First-principles data

SCAN+rVV10 run on Mo3B2 [P4/mbm, #127] finished: density of electronic states g(E) within roughly 0.4 eV on either side of the Fermi level = 0.482 states/eV per atom
GGA-PBEsol run on Sn3GeSi10 [Cm, #8], phosphorus incorporated on the silicon sublattice (site 9 of 10), on 1 of 50 sublattice sites finished: density of electronic states g(E) within roughly 0.4 eV on either side of the Fermi level = 0.171 states/eV per atom
HSE run on NiNbB [P-62m, #189] (remark: doubtful: the average over energy may be far from the value at the Fermi level itself, and can even change the other way) finished: density of electronic states g(E) within roughly 0.4 eV on either side of the Fermi level = 0.310 states/eV per atom
GGA-PBEsol run on GaZn2CaSi [I-4m2, #119], cadmium incorporated on the gallium sublattice, on 1 of 5 sublattice sites finished: density of electronic states g(E) within roughly 0.4 eV on either side of the Fermi level = 0.266 states/eV per atom
HSE run on AlGa3Ca [I4mm, #107], zinc incorporated on the aluminum sublattice, on 1 of 9 sublattice sites (remark: doubtful) finished: density of electronic states g(E) within roughly 0.4 eV on either side of the Fermi level = 0.213 states/eV per atom
r2SCAN+rVV10 run on AlYLa14 [P4/mmm, #123], neutral lanthanum vacancy (site 4 of 5), calculated in a cell of 32 atoms finished: density of electronic states g(E) within roughly 0.4 eV on either side of the Fermi level = 1.435 states/eV per atom
HSE run on ZnCaSr4 [P4/mmm, #123] finished: density of electronic states g(E) within roughly 0.4 eV on either side of the Fermi level = 0.922 states/eV per atom
vdW-DF2 run on SrRu2SiP [I4mm], Cu substituting for Ru, 1 in 10 finished: density of electronic states g(E) within roughly 0.4 eV on either side of the Fermi level = 0.375 states/eV per atom
optB88-vdW run on Al6PtLa2Si4 [R-3m, #166], tin incorporated on the silicon sublattice (site 1 of 2), on 1 of 16 sublattice sites finished: density of electronic states g(E) within roughly 0.4 eV on either side of the Fermi level = 0.283 states/eV per atom
r2SCAN+rVV10 run on NbZrSe3Te [Pm, #6] finished: density of electronic states g(E) within roughly 0.4 eV on either side of the Fermi level = 0.491 states/eV per atom, modulus of rigidity (Hill average) = 26.02 GPa, Young's modulus (Voigt–Reuss–Hill average) = 63.24 GPa, Poisson's ratio (Voigt–Reuss–Hill average) = 0.215
BEEF-vdW run on InZn3Ca2 [Cm, #8], mercury incorporated on the indium sublattice, on 1 of 4 sublattice sites finished: density of electronic states g(E) within roughly 0.4 eV on either side of the Fermi level = 0.511 states/eV per atom
HSEsol run on Mo7TaN8 [Cm, #8], carbon incorporated on the nitrogen sublattice (site 5 of 6), on 1 of 16 sublattice sites finished: density of electronic states g(E) within roughly 0.4 eV on either side of the Fermi level = 0.288 states/eV per atom
optB88-vdW run on Ag2Au6Ge [Cmmm, #65], neutral antisite gold on the silver sublattice, calculated in a cell of 27 atoms (remark: doubtful: the cells may differ in a second way, such as a distortion that only some of them made, so their differences needn't come from the stated change) finished: density of electronic states g(E) within roughly 0.4 eV on either side of the Fermi level = 0.302 states/eV per atom
AM05 run on TaHfC2 [P3m1, #156] finished: density of electronic states g(E) within roughly 0.4 eV on either side of the Fermi level = 0.249 states/eV per atom
GGA-PBEsol run on Nb2SC MAX phase, neutral interstitial nitrogen atom, calculated in a cell of 32 atoms finished: density of electronic states g(E) within roughly 0.4 eV on either side of the Fermi level = 0.453 states/eV per atom
BEEF-vdW run on V5S8 [C2/m], Lu substituting for V (site 3 of 3), 1 in 10 finished: density of electronic states g(E) within roughly 0.4 eV on either side of the Fermi level = 0.624 states/eV per atom, degree of spin polarisation around EF = 63.69 %, M_tot per cell = 15.51 Bohr magnetons, maximum spin magnetic moment on a single atom = 1.950 Bohr magnetons
rMS-RPBEl run on In5Cu [I4/mcm, #140], iron incorporated on the copper sublattice, on 1 of 4 sublattice sites (remark: doubtful) finished: density of electronic states g(E) within roughly 0.4 eV on either side of the Fermi level = 0.348 states/eV per atom
AM05 run on Mo2Ta2CN [P-3m1, #164], oxygen incorporated on the carbon sublattice, on 1 of 4 sublattice sites finished: density of electronic states g(E) within roughly 0.4 eV on either side of the Fermi level = 0.616 states/eV per atom
r2SCAN+rVV10 run on Al4Ni3Pt [I4/mmm, #139], neutral antisite aluminum on the platinum sublattice, calculated in a cell of 32 atoms finished: density of electronic states g(E) within roughly 0.4 eV on either side of the Fermi level = 0.355 states/eV per atom
GGA-PBEsol run on Sn3CuSr3 [P-1, #2], calcium incorporated on the strontium sublattice (14-fold site), on 1 of 12 sublattice sites finished: density of electronic states g(E) within roughly 0.4 eV on either side of the Fermi level = 0.370 states/eV per atom
optB86b-vdW run on Cr5MgS8 [I-4m2, #119], neutral magnesium self-interstitial, calculated in a cell of 28 atoms finished: density of electronic states g(E) within roughly 0.4 eV on either side of the Fermi level = 0.273 states/eV per atom, degree of spin polarisation around EF = 31.94 %, M_tot per cell = 33.51 Bohr magnetons, maximum spin magnetic moment on a single atom = 3.522 Bohr magnetons
HSEsol run on Bi2Pd3S2 [I213, #199] finished: density of electronic states g(E) within roughly 0.4 eV on either side of the Fermi level = 0.201 states/eV per atom
HSE run on WAl5 [P6322], Pb substituting for Al (site 1 of 3), 1 in 40 finished: density of electronic states g(E) within roughly 0.4 eV on either side of the Fermi level = 0.164 states/eV per atom
GGA-PBEsol run on AlB2-type HfB2, iron incorporated on the hafnium sublattice, on 1 of 8 sublattice sites (remark: doubtful) finished: density of electronic states g(E) within roughly 0.4 eV on either side of the Fermi level = 0.180 states/eV per atom, M_tot per cell = 2.735 Bohr magnetons, maximum spin magnetic moment on a single atom = 2.502 Bohr magnetons